{"compound": "monoclinic cobalt pyrovanadate (Co2V2O7)", "space_group": "C2/m", "system": "(010) facet, slab thickness = 12.7 Å", "method": "r2SCAN+rVV10", "net magnetic moment [μB per atom]": 0.55}